Relaxed structures from a DFT study of the reaction SiH3Cl* → SiH3* + Cl* on Ru/Si-terminated CsCl-type RuSi(110) precovered with 13.4 O per nm²

They can include metastable forms and reference structures, such as a clean host or a free molecule. Learned potentials proposed many of the starting structures, and made any amorphous part.

A slab (O13Ru32Si32), relaxed in rev-vdW-DF2 with the first 32 atoms held:
77
Lattice="10.1525 0 0 -3.3842 9.5719 0 0 0 25" pbc="T T F"
Ru 0.846 1.196 6
Si 3.384 1.196 6
Ru 5.922 1.196 6
Si 8.46 1.196 6
Si 0 3.59 6
Ru 2.538 3.59 6
Si 5.076 3.59 6
Ru 7.614 3.59 6
Ru -0.846 5.982 6
Si 1.692 5.982 6
Ru 4.23 5.982 6
Si 6.768 5.982 6
Si -1.692 8.375 6
Ru 0.846 8.375 6
Si 3.384 8.375 6
Ru 5.922 8.375 6
Si 0 0 8.072
Ru 2.538 0 8.072
Si 5.076 0 8.072
Ru 7.614 0 8.072
Ru -0.846 2.393 8.072
Si 1.692 2.393 8.072
Ru 4.23 2.393 8.072
Si 6.768 2.393 8.072
Si -1.692 4.786 8.072
Ru 0.846 4.786 8.072
Si 3.384 4.786 8.072
Ru 5.922 4.786 8.072
Ru -2.538 7.179 8.072
Si 0 7.179 8.072
Ru 2.538 7.179 8.072
Si 5.076 7.179 8.072
Ru 5.941 1.172 10.045
Ru 2.531 3.586 10.023
Ru 7.62 3.616 10.03
Ru 5.936 8.395 10.024
Ru 0.839 1.19 10.062
Si 3.399 1.168 10.13
Si 8.411 1.229 10.098
Si -0.029 3.607 10.122
Si 5.081 3.572 10.108
Ru -0.852 6.021 10.069
Si 1.716 5.954 10.134
Ru 4.233 5.999 10.053
Ru 0.845 8.313 10.068
Si 3.374 8.387 10.144
Si 6.753 5.981 10.212
Si -1.749 8.394 10.159
Ru 2.632 0.019 12.105
Ru 4.348 2.298 12.143
Ru -0.822 2.399 12.057
Ru 0.898 4.721 12.138
Ru 5.778 4.717 12.109
Ru 2.545 7.128 12.12
Si -0.378 7.264 12.112
Ru 4.444 9.48 12.094
Ru 7.441 7.144 12.188
Si 0.277 0.22 12.421
Si 4.769 6.687 12.926
O 7.788 1.675 13.123
O 2.665 1.8 13.081
O -0.86 4.178 13.138
O 0.799 6.585 13.086
O 2.798 8.901 13.12
O 4.195 3.999 13.2
Si 7.887 5.061 13.217
Si 6.4 2.489 13.49
O 5.684 7.894 13.525
Si 4.948 0.365 13.554
Si 1.389 2.723 13.557
Si 2.767 4.738 13.647
O 0.304 1.459 13.802
O 0.263 9.1 13.943
O 3.472 6.219 14.037
O 6.906 3.962 14.117
O 5.672 1.471 14.596
O 2.069 3.688 14.773
